Al₃PAs₂ (Cm, monoclinic) / GFN1-xTB (tight binding) / volume per atom: 21.5 Å^3/atom
δ′-LiAl₃ (Pm3̄m, cubic) / DFT-LDA / minimum optical phonon frequency ω_min at the Γ point (imaginary modes negative): 219.7 cm-1
TiTaWCo9 (P3m1), +2.4% uniaxial strain along [0001], other dimensions held / r2SCAN meta-GGA / DOS near E_F (about ±0.4 eV): 0.864 states/eV per atom / σ_uniaxial (tensile > 0): 11.64 GPa
ScSb₂S₄I (P4/mmm, tetragonal) / r2SCAN meta-GGA / DOS near E_F (about ±0.2 eV): 0.208 states/eV per atom
iron nickel germanide FeNiGe (P6₃/mmc, hexagonal), +1.6% biaxial strain in the (11-20) plane / MACE-MPA-0 (machine-learned potential) / E(ε) − E(0): 4.096 meV per atom / average in-plane stress (tensile positive): 3.201 GPa
Li₃Ag₃F₅Br (P3m1, trigonal) / DFT (PBEsol) / theoretical density: 5.874 g/cm^3 / mean nearest-neighbour distance: 2.261 Å / lattice parameter a: 3.085 Å / c-axis lattice parameter: 17.82 Å / avg. NN distance at the F site (6 neighbors): 2.242 Å
WMo intermetallic (Cmme, orthorhombic), +1% biaxial strain in the (100) plane / EAM (force field) / volume per atom: 16.0 Å^3/atom
Pb3Zr2TiO9 (Pm) / LDA+U / electron effective mass: 1.51 mₑ
wurtzite CdS, +1.5% biaxial strain in the (0001) plane / DFT (PBE) (remark: doubtful) / mean high-frequency relative permittivity: 6.235 / orientationally averaged refractive index in the long-wavelength limit: 2.497 [measured: unstrained CdS (P63mc): refractive index 2.5 (average index); unstrained CdS (wurtzite, P63mc): electronic permittivity 5.32 (298 K)]
Tl₃AsO₃ (R3m, rhombohedral) / HSEsol / computed E_g (direct): 2.695 eV
yttrium gallium vanadium oxide Y₂GaVO₇ (Cm, monoclinic) / SevenNet-l3i5 (machine-learned potential) / bulk modulus B: 108 GPa
β-quartz SiO₂, -0.8% biaxial strain in the (0001) plane / DFT (PBE) (remark: doubtful) / harmonic average of the effective mass of holes over crystal directions: 2.903 mₑ
gamma-TiCu (P4/nmm) / DFT (PBE) / DOS near E_F (about ±0.2 eV): 0.625 states/eV per atom / Fermi velocity averaged over the Fermi surface: 3.756 10⁵ m/s
MnPdNi2 (R3m) / MACE-MPA-0 (machine-learned potential) (remark: not the ground state; without LO-TO splitting) / highest phonon wavenumber at q = 0 (without LO–TO splitting): 230 cm-1
NbV3In2B (Fd-3m) / DFT (PBE) / magnetic moment per atom: 0.00 μB per atom
SnSi₃Ge₄ (P4̄3m, cubic), +2% biaxial strain in the (001) plane, other dimensions held / HSE06@PBE / computed E_g (direct): 0.594 eV
chromium tantalum oxide CrTaO₄ (I4₁md, tetragonal), +2.4% biaxial strain in the (110) plane / CHGNet 0.3.0 (machine-learned potential) / E(ε) − E(0): 8.005 meV per atom / average in-plane stress (tensile positive): 4.830 GPa
scandium aluminum oxide ScAl₃O₆ (Pm, monoclinic) / SevenNet-l3i5 (machine-learned potential) (remark: without LO-TO splitting) / highest phonon wavenumber at q = 0 (without LO–TO splitting): 1095 cm-1
zinc-blende AlP (F4̄3m, cubic) / optB86b-vdW / Poisson's ratio (Hill): 0.267 / empirically predicted hardness H_V: 7.091 GPa / polycrystalline longitudinal elastic wave velocity v_l: 7.970 km/s / polycrystalline shear wave velocity: 4.491 km/s / θ_D from elastic constants: 542.0 K [measured: microindentation hardness 5.5 GPa, Debye temperature 687 K (300 K)]
PbSi₃Ge₄ (P3m1, trigonal) / DFT (PBEsol) / DOS near E_F (about ±0.2 eV): 0.110 states/eV per atom
Sb₂SeTe₂, two-dimensional structure / DFT (PBE) (remark: doubtful) / IP: 5.55 eV
In₂BP₂As (P3m1, trigonal) / r2SCAN meta-GGA / volume per atom: 21.8 Å^3/atom
ZnCdSeTe (P3m1, trigonal), -1% biaxial strain in the (11-20) plane / DFT (PBEsol) / volume per atom: 27.8 Å^3/atom
ZrTi3Si4 (Pm) / rSCAN / DOS near E_F (about ±0.2 eV): 0.276 states/eV per atom
Sc3Ga2N5 (C2/m), -0.75% biaxial strain in the (100) plane / PET-OMAD-S+D3(BJ) (machine-learned potential) / E(ε) − E(0): 1.597 meV per atom / average in-plane stress (tensile positive): -3.353 GPa
SiWO₅ (Pm, monoclinic), +0.5% biaxial strain in the (001) plane / rev-vdW-DF2 (remark: doubtful) / harmonic average of the effective mass of holes over crystal directions: 4.799 mₑ
NbAg₃ intermetallic (Pm3̄m, cubic), on the lattice of VAg3 / DFT (PBE) / DOS near E_F (about ±0.2 eV): 2.160 states/eV per atom / Fermi velocity averaged over the Fermi surface: 1.778 10⁵ m/s
tin platinum sulfide SnPtS₄ (P2/m, monoclinic), +2% biaxial strain in the (001) plane, other dimensions held / HSE06@PBE / computed E_g (direct): 1.795 eV
In₄PN₃ (P4̄3m, cubic) / r²SCAN+SOC / empirically predicted hardness H_V: 6.784 GPa / polycrystalline longitudinal elastic wave velocity v_l: 5.290 km/s / polycrystalline shear wave velocity: 2.692 km/s / θ_D from elastic constants: 343.9 K
Hg₂SSe (Pmn2₁, orthorhombic) / DFT (PBEsol) / ΔE vs. Pmc21 order: 1.340 meV per atom
yttrium scandium indium nitride YScInN₃ (Pm, monoclinic) / DFT (PBE) / formation energy per atom: -1.06 eV/atom
δ-WN / LAK / DOS near E_F (about ±0.2 eV): 0.519 states/eV per atom / Fermi velocity averaged over the Fermi surface: 7.038 10⁵ m/s